Relaxed structures from a DFT study of Ca on Al's site at the threading mixed (a+c) dislocation in AlN (P63mc)

They can include metastable forms and reference structures, such as a clean host or a free molecule. Learned potentials proposed many of the starting structures, and made any amorphous part.

The defect in the dipole's cell (Al335CaN336, net moment 1 μB), relaxed in r2SCAN:
672
Lattice="18.421 -18.8895 1.8583 18.7425 18.8895 -2.6399 0 0 9.9566" pbc="T T T"
N 16.729 11.709 -1.473
N 22.897 11.656 -1.543
Al 27.5 7.228 -1.376
N 19.837 11.7 -1.428
N 15.465 14.437 -1.405
Al 25.943 9.851 -1.256
N 21.569 14.38 -1.281
Al 13.496 9.951 -1.167
N 18.502 14.435 -1.244
Al 24.438 7.21 -1.065
Al 26.073 4.585 -1.017
Al 15.111 7.204 -1.006
Al 22.876 9.874 -0.995
Al 24.463 12.52 -1.015
N 20.395 17.108 -0.978
N 17.306 17.182 -0.961
Al 18.263 7.212 -0.886
Al 21.368 7.204 -0.906
Al 16.661 9.91 -0.943
Al 19.787 9.899 -0.893
Al 15.183 12.669 -0.944
Al 27.867 2.019 -0.764
Al 16.834 4.516 -0.8
Al 19.958 4.519 -0.768
Al 23.037 4.523 -0.834
Al 18.302 12.613 -0.803
Al 21.407 12.574 -0.823
Al 31.364 1.28 -0.739
Al 24.828 1.853 -0.67
Al 29.57 -0.515 -0.555
Al 34.496 0.996 -0.633
Al 18.674 1.821 -0.58
Al 21.757 1.821 -0.602
Al 16.949 15.332 -0.614
Al 20.08 15.291 -0.578
Al 23.568 -0.877 -0.39
Al 26.633 -0.802 -0.405
N 31.896 4.667 -0.267
Al 18.905 18.015 -0.277
Al 9.44 0.453 -0.076
Al 33.445 3.713 -0.087
Al 28.495 -3.506 0.011
N 7.097 4.412 -0.019
Al 6.551 0.776 0.051
Al 3.496 0.867 0.059
Al 13.177 -3.684 0.239
N 8.838 7.095 0.296
Al 5.433 3.535 0.385
N 29.089 4.554 0.437
N 10.411 9.917 0.448
Al 30.256 -6.17 0.469
N 10.377 4.266 0.476
N 27.471 7.219 0.502
N 8.722 -4.672 0.64
Al 8.622 3.432 0.598
N 11.969 7.113 0.646
N 25.911 9.867 0.629
Al 11.769 -6.375 0.72
Al 30.683 3.616 0.736
Al 7.198 6.205 0.696
N 7.177 -7.283 0.801
N 24.428 7.205 0.823
N 13.527 9.943 0.751
Ca 31.832 -3.535 0.852
N 32.678 -1.358 0.915
N 26.076 4.554 0.863
Al 29.055 6.363 0.926
N 15.129 7.19 0.907
N 22.858 9.885 0.898
N 24.419 12.554 0.872
Al 10.261 -9.024 0.996
Al 10.275 -3.878 1.008
N 13.679 4.408 0.96
Al 10.367 6.122 1.036
N 18.273 7.207 1.018
N 21.371 7.201 0.99
N 16.669 9.924 0.965
N 19.784 9.906 1.007
N 15.17 12.694 0.98
N 31.274 1.698 1.139
N 27.904 1.942 1.125
N 16.856 4.494 1.107
N 19.977 4.506 1.132
N 23.051 4.509 1.059
Al 27.484 8.99 1.058
N 18.295 12.628 1.103
N 21.38 12.598 1.074
Al 8.747 -6.419 1.213
N 5.827 -4.579 1.169
N 24.853 1.83 1.23
Al 11.944 8.973 1.184
N 29.586 -0.536 1.33
N 34.495 1.098 1.275
N 12.499 1.608 1.325
N 15.604 1.761 1.312
N 18.697 1.802 1.322
N 21.782 1.805 1.298
Al 25.995 6.343 1.335
Al 13.551 11.776 1.338
N 20.036 15.329 1.323
N 16.943 15.381 1.308
Al 27.639 3.732 1.43
Al 13.559 6.257 1.412
Al 24.413 8.983 1.383
N 7.794 -1.973 1.498
N 20.515 -0.905 1.529
N 23.593 -0.896 1.51
N 26.65 -0.821 1.49
Al 12.161 3.438 1.536
Al 15.082 9.021 1.454
Al 22.912 11.652 1.545
N 4.728 -1.836 1.603
N 11.314 -1.339 1.63
N 14.347 -0.998 1.634
N 17.433 -0.918 1.567
Al 34.275 -0.753 1.632
Al 16.716 6.315 1.595
Al 19.841 6.313 1.637
Al 22.932 6.308 1.554
Al 18.224 9.015 1.582
Al 21.334 8.992 1.558
Al 16.7 11.735 1.592
Al 19.83 11.692 1.65
N 18.867 18.064 1.621
N 22.326 -14.388 1.708
N 19.215 -14.334 1.727
Al 7.386 -3.753 1.732
N 22.324 -3.616 1.725
Al 15.321 3.582 1.715
Al 24.617 3.637 1.654
Al 15.301 14.502 1.719
N 19.234 -3.612 1.751
N 25.434 -3.589 1.781
Al 31.331 -0.534 1.789
N 9.413 0.484 1.787
Al 18.45 3.615 1.775
Al 21.549 3.613 1.755
N 33.385 3.826 1.798
Al 18.458 14.403 1.819
Al 21.549 14.358 1.802
Al 18.841 -17.976 1.944
N 16.168 -14.262 1.889
N 20.935 -11.685 1.871
N 24.081 -11.738 1.925
N 22.549 -9.021 1.929
N 20.935 -6.316 1.871
N 24.057 -6.323 1.901
N 16.17 -3.634 1.865
N 28.555 -3.427 1.886
N 6.56 0.816 1.941
Al 23.358 0.919 1.937
Al 26.437 0.993 1.881
Al 29.488 1.291 1.875
N 17.841 -11.64 1.977
N 19.432 -8.99 1.959
N 25.694 -9.031 2.045
N 17.841 -6.307 1.963
Al 4.398 -3.646 1.981
Al 14.125 0.833 2.008
N 3.512 0.898 1.958
Al 17.193 0.899 1.989
Al 20.274 0.908 1.973
Al 33.032 2.046 2.025
N 16.346 -8.978 2.138
N 27.212 -6.259 2.068
N 13.151 -3.762 2.106
Al 17.295 17.133 2.104
Al 20.368 17.077 2.097
Al 20.738 -15.297 2.212
N 14.779 -6.342 2.192
Al 19.011 -1.801 2.206
Al 22.092 -1.8 2.177
Al 25.181 -1.765 2.179
Al 28.268 -1.641 2.153
Al 11.173 0.52 2.173
Al 17.678 -15.254 2.296
N 14.773 -11.606 2.26
Al 15.942 -1.824 2.283
Al 9.48 -1.48 2.33
Al 6.343 -1.02 2.277
Al 3.244 -0.924 2.333
N 5.453 3.57 2.291
Al 22.477 -12.618 2.421
Al 20.803 -4.507 2.372
Al 23.912 -4.5 2.386
Al 12.895 -1.971 2.396
Al 19.38 -12.578 2.453
Al 20.986 -9.902 2.51
Al 24.106 -9.931 2.548
N 13.27 -8.977 2.464
Al 19.404 -7.198 2.524
Al 22.504 -7.213 2.486
N 30.439 -6.089 2.451
Al 17.735 -4.504 2.453
Al 27.097 -4.403 2.502
N 8.636 3.435 2.488
N 30.379 3.909 2.51
Al 16.328 -12.528 2.65
Al 17.905 -9.874 2.623
Al 25.646 -7.196 2.581
N 11.718 -6.349 2.598
Al 8.191 1.593 2.646
N 7.222 6.22 2.604
N 11.737 -11.608 2.697
Al 27.248 -9.948 2.74
Al 16.347 -7.2 2.698
Al 14.717 -4.551 2.657
Al 5.11 1.741 2.653
Al 2.029 1.803 2.657
Al 28.804 -7.106 2.837
N 10.148 -3.669 2.779
Al 32.011 4.711 2.825
N 28.962 6.378 2.809
Al 14.846 -9.852 2.891
N 10.213 -9.005 2.876
N 27.429 8.981 2.944
Al 13.299 -7.21 3.021
Al 7.099 4.372 3.043
N 10.42 6.12 2.958
Al 13.306 -12.494 3.054
N 8.693 -6.369 3.091
Al 11.706 -4.559 3.111
N 11.978 8.953 3.101
N 32.212 -3.357 3.212
N 25.937 6.315 3.224
Al 11.795 -9.859 3.287
Al 30.64 -4.369 3.293
N 27.528 3.686 3.295
N 13.588 6.239 3.323
N 24.376 8.967 3.273
N 13.564 11.775 3.255
N 12.144 3.446 3.429
N 22.894 6.282 3.449
Al 8.806 7.079 3.355
N 15.102 9.013 3.365
N 22.897 11.656 3.435
Al 10.266 -7.253 3.463
N 34.239 -0.735 3.524
N 24.554 3.595 3.547
Al 29.04 4.676 3.547
N 16.715 6.298 3.5
N 19.82 6.294 3.537
N 18.227 9.009 3.485
N 21.317 8.983 3.454
Al 10.374 9.89 3.501
N 16.721 11.741 3.5
N 7.288 -3.67 3.597
N 31.313 -0.487 3.635
N 15.302 3.56 3.621
Al 10.42 4.293 3.56
Al 27.486 7.249 3.605
N 19.836 11.7 3.551
N 18.419 3.588 3.678
N 21.504 3.581 3.655
Al 11.951 7.121 3.706
Al 25.939 9.857 3.723
N 18.492 14.425 3.725
N 21.567 14.378 3.697
N 15.357 14.507 3.662
N 18.851 -17.935 3.846
Al 8.839 -4.63 3.758
N 23.321 0.882 3.838
N 26.425 0.958 3.783
N 29.539 1.367 3.767
Al 13.508 9.934 3.821
Al 7.225 -7.266 3.897
N 4.334 -3.601 3.873
N 14.1 0.798 3.903
N 17.16 0.865 3.888
N 20.236 0.874 3.873
N 33.007 2.064 3.899
Al 24.434 7.212 3.914
Al 32.647 -1.658 3.999
N 11.154 0.55 4.048
Al 13.656 4.451 4.021
Al 26.058 4.584 3.965
Al 15.115 7.202 3.974
Al 16.661 9.921 4.031
Al 22.875 9.875 3.984
Al 24.462 12.521 3.964
Al 15.157 12.655 4.046
N 20.395 17.104 4
N 17.317 17.173 4.006
N 20.75 -15.267 4.114
N 18.971 -1.834 4.105
N 22.057 -1.832 4.078
N 25.155 -1.798 4.082
N 28.257 -1.679 4.06
Al 23.032 4.522 4.145
Al 18.261 7.215 4.092
Al 21.367 7.205 4.072
Al 19.788 9.899 4.086
N 17.672 -15.207 4.192
N 15.902 -1.863 4.178
N 9.425 -1.38 4.231
N 6.287 -0.966 4.179
N 3.193 -0.876 4.232
Al 27.879 2.042 4.219
Al 16.835 4.515 4.178
Al 19.957 4.52 4.21
Al 18.305 12.608 4.182
Al 21.407 12.573 4.156
N 19.376 -12.555 4.349
N 22.486 -12.596 4.323
Al 5.838 -4.602 4.266
N 17.693 -4.532 4.346
N 20.774 -4.529 4.271
N 23.899 -4.523 4.292
N 12.877 -2.026 4.274
Al 34.489 0.995 4.324
Al 31.403 1.257 4.323
Al 24.835 1.851 4.31
N 20.977 -9.894 4.409
N 19.378 -7.206 4.419
N 22.492 -7.221 4.39
N 27.088 -4.454 4.427
Al 29.574 -0.491 4.437
Al 12.501 1.675 4.395
Al 15.588 1.793 4.386
Al 18.676 1.821 4.398
Al 21.761 1.821 4.376
Al 16.992 15.346 4.38
Al 20.08 15.288 4.4
N 16.308 -12.498 4.537
N 17.882 -9.866 4.515
N 24.112 -9.928 4.455
N 25.648 -7.214 4.494
N 14.656 -4.587 4.541
N 8.14 1.655 4.537
Al 17.378 -17.016 4.579
N 16.303 -7.21 4.586
Al 7.741 -2.047 4.596
Al 17.418 -0.893 4.645
Al 20.498 -0.888 4.606
Al 23.578 -0.88 4.588
Al 26.653 -0.808 4.572
N 1.984 1.847 4.557
N 5.069 1.788 4.552
N 27.268 -9.968 4.654
N 28.821 -7.165 4.748
Al 4.697 -1.869 4.68
Al 11.286 -1.216 4.724
Al 14.335 -0.953 4.71
N 31.867 4.657 4.686
Al 18.911 18.014 4.703
Al 19.254 -14.365 4.811
Al 22.348 -14.417 4.782
N 14.809 -9.844 4.777
Al 19.225 -3.594 4.83
Al 22.312 -3.6 4.799
Al 25.434 -3.57 4.841
N 13.262 -12.441 4.934
Al 20.952 -11.697 4.95
N 13.241 -7.233 4.905
Al 20.93 -6.303 4.949
Al 9.439 0.452 4.902
Al 33.424 3.704 4.89
Al 16.23 -14.292 4.989
Al 24.076 -11.75 4.994
Al 19.446 -8.985 5.041
Al 22.545 -9.018 5.003
Al 17.85 -6.29 5.046
Al 24.042 -6.309 4.974
N 11.621 -4.635 4.979
Al 16.171 -3.606 4.95
Al 6.551 0.775 5.029
Al 3.494 0.867 5.037
N 7.095 4.409 4.958
Al 17.881 -11.65 5.064
Al 25.673 -9.033 5.111
Al 27.184 -6.259 5.136
N 30.327 -4.365 5.081
Al 28.605 -3.488 5.066
N 11.743 -9.867 5.168
Al 16.379 -8.966 5.228
Al 13.178 -3.682 5.217
N 10.207 -7.279 5.343
Al 14.802 -6.317 5.286
N 8.833 7.085 5.271
Al 14.845 -11.6 5.356
Al 5.431 3.534 5.362
N 29.013 4.63 5.385
N 10.396 9.885 5.415
Al 30.349 -6.22 5.527
N 10.376 4.262 5.453
N 27.456 7.241 5.485
Al 13.317 -8.976 5.558
N 8.722 -4.668 5.619
Al 8.62 3.429 5.575
N 11.967 7.106 5.624
N 25.905 9.875 5.608
Al 11.769 -6.371 5.698
Al 7.194 6.2 5.673
N 13.525 9.931 5.737
Al 11.79 -11.6 5.8
N 7.176 -7.279 5.779
Al 30.584 3.826 5.776
N 26.066 4.556 5.848
N 24.422 7.208 5.8
N 32.65 -1.556 5.918
N 13.679 4.406 5.938
Al 29.035 6.4 5.922
N 15.13 7.186 5.887
N 16.67 9.918 5.937
N 22.856 9.887 5.876
N 24.417 12.557 5.851
N 15.16 12.656 5.946
Al 10.257 -9.014 5.973
Al 10.275 -3.874 5.987
N 23.048 4.509 6.038
Al 10.364 6.117 6.014
N 18.273 7.205 5.995
N 21.369 7.201 5.968
Al 27.478 9.005 6.043
N 19.783 9.906 5.986
N 5.826 -4.579 6.147
N 27.924 1.962 6.105
N 16.856 4.493 6.086
N 19.976 4.505 6.11
N 18.289 12.629 6.087
N 21.377 12.598 6.052
Al 8.745 -6.414 6.191
Al 32.33 -3.383 6.167
N 34.49 1.062 6.227
N 31.392 1.427 6.205
N 24.86 1.827 6.207
Al 11.938 8.964 6.163
N 29.553 -0.545 6.307
N 12.5 1.607 6.303
N 15.604 1.76 6.29
N 18.698 1.801 6.3
N 21.784 1.804 6.276
Al 25.987 6.348 6.315
Al 13.518 11.778 6.33
N 20.033 15.326 6.299
N 16.949 15.39 6.267
Al 27.636 3.753 6.421
Al 13.559 6.254 6.391
Al 15.081 9.019 6.433
Al 24.41 8.985 6.363
N 17.328 -16.98 6.473
N 7.794 -1.972 6.476
N 17.433 -0.918 6.545
N 20.516 -0.905 6.506
N 23.593 -0.897 6.487
N 26.652 -0.834 6.466
Al 12.161 3.437 6.515
Al 22.929 6.308 6.533
Al 21.332 8.992 6.537
Al 22.91 11.653 6.524
N 4.728 -1.837 6.581
N 11.313 -1.34 6.608
N 14.347 -0.998 6.612
Al 34.285 -0.778 6.579
Al 24.613 3.635 6.633
Al 16.716 6.314 6.574
Al 19.84 6.312 6.615
Al 18.224 9.012 6.561
Al 16.696 11.721 6.577
Al 19.828 11.692 6.631
N 18.871 18.062 6.601
N 22.324 -14.389 6.686
N 19.209 -14.334 6.706
Al 7.385 -3.752 6.711
N 19.235 -3.612 6.729
N 22.325 -3.616 6.701
N 25.439 -3.593 6.745
Al 31.316 -0.518 6.726
Al 15.321 3.581 6.693
Al 21.547 3.613 6.734
Al 15.321 14.449 6.692
N 20.934 -11.686 6.849
N 20.934 -6.316 6.849
N 16.17 -3.634 6.843
N 9.413 0.484 6.765
Al 18.45 3.614 6.753
N 33.393 3.796 6.76
Al 18.454 14.405 6.812
Al 21.548 14.358 6.781
Al 18.839 -17.975 6.922
N 16.155 -14.263 6.871
N 24.079 -11.741 6.903
N 19.431 -8.99 6.937
N 22.547 -9.022 6.907
N 17.841 -6.307 6.941
N 24.055 -6.325 6.88
N 6.56 0.816 6.919
N 3.512 0.897 6.936
Al 23.361 0.917 6.914
Al 26.451 0.99 6.852
Al 29.532 1.328 6.88
N 17.838 -11.641 6.955
N 25.689 -9.039 7.021
N 27.203 -6.28 7.044
Al 4.397 -3.646 6.959
N 28.586 -3.475 6.952
Al 14.125 0.833 6.986
Al 17.193 0.898 6.967
Al 20.275 0.908 6.95
Al 33.044 2.014 7.015
N 16.345 -8.979 7.117
N 13.152 -3.762 7.083
Al 17.301 17.131 7.092
Al 20.37 17.075 7.077
Al 20.734 -15.297 7.19
N 14.771 -11.61 7.241
N 14.779 -6.342 7.17
Al 19.01 -1.801 7.184
Al 22.09 -1.8 7.154
Al 25.176 -1.768 7.156
Al 28.262 -1.638 7.151
Al 11.173 0.52 7.151
Al 17.671 -15.253 7.278
Al 20.802 -4.506 7.349
Al 15.942 -1.824 7.261
Al 9.479 -1.478 7.309
Al 6.343 -1.019 7.256
Al 3.244 -0.925 7.311
N 5.452 3.569 7.269
Al 19.378 -12.578 7.432
Al 22.475 -12.62 7.4
N 13.272 -8.975 7.441
N 30.387 -6.231 7.401
Al 17.735 -4.505 7.432
Al 23.907 -4.501 7.361
Al 12.895 -1.972 7.374
Al 20.984 -9.903 7.488
Al 24.102 -9.936 7.526
Al 19.404 -7.198 7.502
Al 22.5 -7.214 7.465
Al 27.046 -4.432 7.491
N 8.635 3.434 7.465
Al 16.326 -12.53 7.631
Al 17.905 -9.875 7.602
Al 25.635 -7.207 7.561
N 11.719 -6.348 7.576
Al 14.718 -4.551 7.636
Al 8.191 1.593 7.624
Al 5.11 1.74 7.631
Al 2.029 1.802 7.635
N 30.457 3.701 7.55
N 7.219 6.216 7.582
N 11.733 -11.602 7.677
Al 27.239 -9.965 7.717
Al 16.346 -7.201 7.677
Al 28.777 -7.162 7.824
N 10.149 -3.668 7.758
Al 31.991 4.619 7.83
N 28.978 6.345 7.803
N 8.837 8.907 7.775
Al 14.845 -9.853 7.872
N 10.211 -9.001 7.854
Al 30.275 -4.366 7.888
N 10.418 6.117 7.937
N 27.433 8.97 7.926
Al 13.301 -12.491 8.04
Al 13.3 -7.209 8
N 32.166 -3.439 8.047
Al 7.098 4.37 8.022
N 8.693 -6.368 8.07
Al 11.706 -4.559 8.089
N 11.97 8.95 8.081
N 25.939 6.314 8.2
N 13.521 11.805 8.248
Al 11.795 -9.854 8.266
N 27.562 3.694 8.298
N 13.586 6.237 8.301
Al 8.803 7.074 8.335
N 15.095 9.017 8.343
N 24.377 8.966 8.251
Al 10.266 -7.25 8.442
N 12.143 3.445 8.407
N 22.895 6.283 8.428
N 21.318 8.983 8.433
N 34.267 -0.724 8.463
N 24.562 3.598 8.525
Al 10.421 4.293 8.539
Al 29.154 4.605 8.496
N 16.713 6.299 8.479
N 19.821 6.292 8.515
N 18.229 9.002 8.464
Al 10.361 9.876 8.488
N 7.287 -3.669 8.576
N 31.296 -0.507 8.586
N 15.301 3.559 8.599
N 21.507 3.582 8.633
Al 8.839 -4.629 8.736
N 18.419 3.589 8.657
Al 11.95 7.121 8.684
N 18.852 -17.94 8.823
N 23.313 0.883 8.815
N 26.404 0.958 8.752
N 29.485 1.289 8.755
Al 7.222 -7.261 8.877
N 4.332 -3.6 8.85
N 14.099 0.797 8.881
N 17.158 0.864 8.866
N 20.232 0.875 8.851
N 33.027 2.051 8.892
N 28.223 -1.678 9.043
Al 32.692 -1.553 9.001
N 11.154 0.549 9.026
Al 13.656 4.451 8.999
N 20.749 -15.269 9.092
N 18.967 -1.835 9.083
N 22.048 -1.831 9.055
N 25.137 -1.798 9.058
N 17.672 -15.219 9.17
Al 5.837 -4.6 9.245
N 20.763 -4.531 9.249
N 15.9 -1.864 9.157
N 9.425 -1.38 9.21
N 6.287 -0.965 9.158
N 3.194 -0.877 9.21
N 19.374 -12.559 9.327
N 22.484 -12.598 9.302
N 17.689 -4.534 9.325
N 23.866 -4.525 9.266
N 12.876 -2.027 9.253
N 20.974 -9.896 9.387
N 24.107 -9.933 9.433
N 19.374 -7.209 9.398
N 22.483 -7.224 9.368
N 26.971 -4.473 9.386
Al 12.501 1.675 9.374
Al 15.587 1.793 9.365
N 16.307 -12.507 9.515
N 17.88 -9.87 9.494
N 25.628 -7.226 9.473
N 14.654 -4.589 9.52
N 8.141 1.656 9.515
N 1.987 1.847 9.535
N 5.07 1.789 9.53
Al 17.371 -17.031 9.551
N 16.3 -7.215 9.565
Al 7.74 -2.046 9.575
Al 17.416 -0.893 9.623
Al 20.492 -0.887 9.584
N 28.766 -7.213 9.737
N 30.005 -4.485 9.675
Al 4.697 -1.869 9.659
Al 11.285 -1.216 9.703
Al 14.334 -0.954 9.688
Al 19.252 -14.369 9.788
Al 22.347 -14.419 9.761
N 14.805 -9.859 9.756
Al 19.219 -3.595 9.809
Al 22.296 -3.6 9.778
Al 25.386 -3.57 9.831
N 13.262 -12.5 9.916
Al 20.95 -11.699 9.928
N 13.241 -7.239 9.884
Al 20.925 -6.304 9.927
Al 16.168 -3.607 9.929
Al 16.224 -14.304 9.96
Al 24.075 -11.753 9.972
Al 17.878 -11.655 10.043
Al 19.443 -8.988 10.019
Al 22.542 -9.02 9.981
Al 17.847 -6.293 10.025
Al 24.032 -6.31 9.951
N 11.621 -4.639 9.958
N 11.746 -9.883 10.147
Al 25.668 -9.038 10.09
Al 27.156 -6.258 10.109
Al 16.375 -8.974 10.206
Al 14.835 -11.624 10.333
N 10.208 -7.286 10.321
Al 14.8 -6.32 10.265
Al 13.316 -8.984 10.537
Al 11.802 -11.624 10.778
N 17.331 -16.984 11.449
